First-principles data

Q: What does r2SCAN give for YF3 (P63/m) (for T = 600 K)?
A: The 50% quantile of the κ_L-weighted phonon frequency distribution for a 100 nm grain size is 88 cm-1 and the 90% quantile of the κ_L-weighted phonon frequency distribution for a 100 nm grain size is 239 cm-1.

Q: What does r2SCAN+rVV10 give for InGaAsP (R3m)?
A: The average volume per atom is 24.0 Å^3/atom.

Task: estimate the PBEsol + SOC result for La2CuSb4 (P-4m2).
Answer: plasma frequency 4.3 eV, Fermi velocity v_F (rms) 0.68 ×10⁶ m/s, ħω_ln 11 meV, Allen–Dynes root-mean-square phonon frequency ω_2 13 meV, λ⟨ω²⟩ 55 meV² and phonon energy ħω where cumulative λ(ω) reaches λ/2 12 meV

Task: estimate the HSE06 + SOC result for valence-band holes in MgHfN2 (Pnma).
Answer: thermopower S with 1e+18 carriers/cm³ at 900 K 579 μV/K, thermopower S with 1e+19 carriers/cm³ at 900 K 382 μV/K, thermopower S with 1e+20 carriers/cm³ at 900 K 196 μV/K and thermopower S with 1e+21 carriers/cm³ at 900 K 80 μV/K